Computed values

formula, space group, functional, total magnetic moment per atom [μ_B/atom]
InTi2W, "P4/mmm, No. 123", r2SCAN, 0.00
Ca8HfMn8O32Si7, "Cm, No. 8", HSE06, 0.00
AgSbTe, C2/m, HSE06, 0.00
naldrettite (Pd2Sb), -, r2SCAN, 0.00